First-principles data

| Formula | Space group | System | Theory | Remark | Result | experiment |
|---|---|---|---|---|---|---|
| BaAg2SiSe4 | I-42m | - | DD-RSH-CAM with spin-orbit coupling | - | calculated excess of the least direct gap over the band gap by DD-RSH-CAM 0.50 eV | - |
| Ru2ZnAl2 | I4mm | (001) face | learned potential, on a structure that it relaxed and DFT didn't | - | adsorption energy of CO by a learned potential, on a structure that it relaxed and DFT didn't -1.00 eV | - |
| TiPt5Al | P4/mmm | - | r²SCAN | - | energy of formation -0.90 eV per atom | - |
| Sr19SiO20 | P21 | neutral vacant Sr site (Va_Sr) | r²SCAN | - | change of the net moment by a vacancy 0.00 μB | - |
| palladium selenite | P21/m | - | r2SCAN+rVV10 | - | net moment 0.00 μB per atom | - |
| Cu4SiP11 | P-4 | (101) face | r²SCAN | - | surface energy 0.82 J/m² | - |
| Na2SnGeP2 | Pmc21 | - | r2SCAN+rVV10 | - | shear modulus 27 GPa; Young's modulus 65 GPa | - |
| CsYAl4CTe6 | F-43m | - | r2SCAN+rVV10 | - | net moment 0.00 μB per atom | - |
| CoTa3S6 | P6322 | (0001) surface | RPBE | - | adsorption energy of whole H2O in RPBE -0.64 eV | - |
| Rb3Ba10Cu2Nb15O50 | P2/m | (001) face | the study of adsorption in HSE06 (starting from r2SCAN's structures) | - | adsorption energy of H2O by HSE06 -0.62 eV | - |
| Ga4SeS3 | P63/mmc | - | r2SCAN+rVV10 | - | calculated band gap 1.72 eV | - |
| ThMo6Se8 | R-3 | - | r2SCAN+rVV10 | - | net moment 0.00 μB per atom | - |
| CaCo3As8O16 | P-4n2 | - | r2SCAN+U | - | energy of formation -1.50 eV per atom | - |
| Ni17CuSn4Se4 | P4mm | - | r²SCAN | the magnetic order is undecided | largest atomic moment 0.29 μB; magnetisation 0.03 T; size of the spin polarisation at Fermi level 3 %; lead of parallel spins over the best other order 0.0 meV per magnetic atom | - |
| MnCoPtSn | P42/mmc | - | r²SCAN | - | density 11.71 g/cm³; energy above competing phases 62 meV/atom; cohesive energy 4.58 eV/atom; states at Fermi level 0.28 per eV per atom | - |
| Ca5O4Te | P21/m | - | r²SCAN | - | net moment 0.00 μB per atom | - |
| Cu3POSe3 | Cm | - | HSE | - | calculated least direct gap 1.74 eV; calculated band gap with spin-orbit coupling 1.39 eV; density 5.09 g/cm³; energy above competing phases 95 meV/atom | - |
| RuOsS4 | P21/c | - | rev-vdW-DF2 | - | net moment 0.00 μB per atom | - |
| LiIn2AlSb2Te2 | P-421m | H in an interstitial position (H_i) | the study of a defect (r2SCAN+rVV10, against HSE06's band edges) | - | defect's formation energy in mid-gap, under the growth that favours it 1.71 eV | - |
| CdSiN2 | Pna21 | (100) surface | r²SCAN | - | ionization potential 5.20 eV | - |
| KNaCdTe2 | P3m1 | - | r2SCAN+rVV10 | - | bulk modulus 23 GPa | - |
| CaMgTeSe | P21/m | - | r2SCAN+rVV10 | - | bulk modulus 52 GPa | - |
| La7Mg5Hf3TaO24 | P1 | (101) face | r²SCAN | - | surface energy 1.33 J/m² | - |
| 1T-ZrS2 | P-3m1 | - | evGW0 from r2SCAN | - | least direct gap by evGW0 2.85 eV | - |
| Lu4Al2C5 | P-1 | - | r²SCAN | - | calculated band gap 0.00 eV | - |
| NdB3C3 | Pm-3n | (321) face | r²SCAN | - | surface energy 1.02 J/m² | - |
| SrAgTiTaO6 | R3 | (01-15) face | r²SCAN | may be polar | surface energy 1.34 J/m² | - |
| C15 CaAl2 | Fd-3m | - | r²SCAN | - | density 2.46 g/cm³; energy above competing phases -31 meV/atom; cohesive energy 3.45 eV/atom; states at Fermi level 0.41 per eV per atom | density 2.405 g/cm³ (X-ray density) |
| Cd14GeTe16 | I-42m | - | r2SCAN+rVV10 | - | bulk modulus 39 GPa | - |
| LuNi2O5 | Pbam | - | r2SCAN+U | - | shear modulus 101 GPa; Young's modulus 256 GPa | - |
| Cs4NbAsS3 | P1 | (01-1) surface | band alignment in G0W0 (on r2SCAN's bands) | about 0.5 eV more on a face of like energy | ionisation energy by G0W0 3.71 eV; electron affinity by G0W0 0.54 eV | - |
| LiZn2InSeS3 | P2/m | - | HSE06+D3 | - | strongest Raman line above 50 cm⁻¹ in HSE06 86 cm⁻¹; scattering efficiency of the strongest Raman line above 50 cm⁻¹ in HSE06 1098.8 10⁻⁹ per cm and steradian; scattering efficiency of all the Raman lines above 50 cm⁻¹, longitudinal ones aside, in HSE06 2968.4 10⁻⁹ per cm and steradian; share of the strongest Raman line in the spectrum's area, in HSE06 37 %; highest vibration at Γ, without the longitudinal shift, in HSE06 448 cm⁻¹ | - |